[HSE06] HfZrO4 (space group P-1), interstitial Ta, an ordered alloy: distance from the Ta atom to its nearest neighbour, O (charge 0) = 2.05 Å
[HSE06] rhombohedral BaTiO₃, tantalum incorporated on the barium sublattice (remark: this charge state isn't settled): distance from the Ta atom to its nearest neighbour, O (charge +3) = 1.89 Å, displacement of the Ta atom from the lattice site (charge +3) = 1.00 Å, distance from the Ta atom to its nearest neighbour, O (charge +2) = 1.89 Å, displacement of the Ta atom from the lattice site (charge +2) = 0.98 Å